Calculations on TaNb2Se6H3 (Cm) with HSE06+D3 yield a computed bandgap of 2.13 eV.

With vdW-DF-cx, we obtain for Cu2SnCl6 (R-3) an incompressibility of 23 GPa.

With DFT (PBEsol), we obtain for a thin (111)-oriented layer of Cr2Pt6B (thickness t ≈ 14 Å (ordered-cell indices)) a density of states N(E) averaged over approximately E_F ± 0.2 eV of 0.948 states/eV per atom, a spin polarization ratio near the Fermi energy of 69.63 % and a highest spin magnetic moment among all atomic sites of 3.380 μ_B.

With r2SCAN meta-GGA, we obtain for Ca3Sn(0001) (P6_3/m) (d_slab = 11.0 Å) a work function φ of 3.06 eV.